With WC, we obtain for Heusler MnCo2Si (Fm-3m) (-0.8% biaxial strain in the (001) plane) a net magnetic moment of 1.2 μB per atom. Experimentally, unstrained MnCo2Si (L2_1 Heusler, Fm-3m) has a saturation moment per atom of 1.25 μB.
With DFT-HSE06, we obtain for MoSe3TeTi (Cm) a calculated band gap of 0.0 eV.